{"compound": "LaTaON2", "space_group": "Fmmm", "system": "(010) surface, ending in O over Ta2N2, from the bulk band edges", "method": "HSE", "ionization potential (IP) [eV]": 5.7}
{"compound": "Rb2Ni(SeO4)2·6H2O", "space_group": "P21/c", "system": "(100) surface, ending in O over O and RbH3, from the bulk band edges", "method": "HSE", "ionization potential (IP) [eV]": 7.7}
{"compound": "Cs2NaMnF6", "space_group": "C2/m", "system": "(001) surface, ending in half a plane of Na over Cs, from the bulk band edges", "method": "r²SCAN+U", "ionization potential (IP) [eV]": 4.4}
{"compound": "monoclinic SrVHTeO6 (100) surface", "space_group": "#14", "system": "outermost layer O, subsurface VO, from the bulk band edges", "method": "r²SCAN", "ionization potential (IP) [eV]": 8.2}
{"compound": "Te3SeO8", "space_group": "P-1", "system": "(100) surface, ending in O over O, half a plane of Te and SeO, from the bulk band edges", "method": "r²SCAN+rVV10", "ionization potential (IP) [eV]": 6.4}
{"compound": "trigonal MgBe2N2 (0001) surface", "space_group": "#164", "system": "outermost layer Be, subsurface N, from the bulk band edges", "method": "HSE", "ionization potential (IP) [eV]": 5.0}
{"compound": "triclinic C10H14CdN4O4 (021) surface", "space_group": "#2", "system": "outermost layer N, subsurface H, from the bulk band edges", "method": "HSE", "ionization potential (IP) [eV]": 7.3}
{"compound": "Ca5Te3O14", "space_group": "Cmce", "system": "(110) surface, ending in O over O and 2 O, from the bulk band edges", "method": "r²SCAN", "ionization potential (IP) [eV]": 8.1}
{"compound": "inverse spinel magnesium ferrite (001) surface", "space_group": "#74", "system": "outermost layer a half layer of Fe2O4, subsurface Fe, from the bulk band edges", "method": "HSE", "ionization potential (IP) [eV]": 8.6}
{"compound": "K2NiF4-type potassium tetrafluoromanganate(II)", "system": "(101)-oriented surface, outermost layer a half layer of F, subsurface K, from the bulk band edges", "method": "r²SCAN+U", "ionization potential (IP) [eV]": 4.4}
{"compound": "tetragonal gallium vanadate (100) surface", "space_group": "#82", "system": "outermost layer O, subsurface O and GaV, from the bulk band edges", "method": "HSE", "ionization potential (IP) [eV]": 9.8}
{"compound": "monoclinic Sc2Si9B36C (110) surface", "space_group": "#8", "system": "outermost layer SiB2, subsurface 2 B, from the bulk band edges", "method": "r²SCAN", "ionization potential (IP) [eV]": 5.4}
{"compound": "rhombohedral CH3O3PPb (10-10) surface", "space_group": "#148", "system": "outermost layer H (out of H2O), subsurface H, HC (out of H3CPO), H, H, CO, O (out of HO), H2P (out of H2CP), Pb, O, HO (out of H2O) and CO, from the bulk band edges", "method": "r²SCAN+rVV10", "ionization potential (IP) [eV]": 6.3}
{"compound": "monoclinic Ca2CrVO7 (010) surface", "space_group": "#8", "system": "outermost layer Ca, subsurface 2 O, from the bulk band edges", "method": "r²SCAN+U", "ionization potential (IP) [eV]": 4.1}
{"compound": "cubic K3SbSe3 (100) surface", "space_group": "#198", "system": "outermost layer Se, subsurface 2 K, from the bulk band edges", "method": "r²SCAN+rVV10", "ionization potential (IP) [eV]": 4.4}
{"compound": "monoclinic NaDyNiWO6 (001) surface", "space_group": "#4", "system": "outermost layer a half layer of Na2O2, subsurface 2 O, from the bulk band edges", "method": "HSE", "remark": "4f levels left out", "ionization potential (IP) [eV]": 5.9}